Simulation summary

[r2SCAN+rVV10] initially bare wurtzite ZnO(10-10) with 0.7 × 10¹⁴ O cm⁻² each replaced by 2 Cl, 1.34 nm^2 surface supercell (remark: from a provisional projection): mean Cl-Zn ICOHP (added Cl bonded to 3 Zn) = -1.35 eV, mean Cl-Zn bond order ICOBI (added Cl bonded to 3 Zn) = 0.19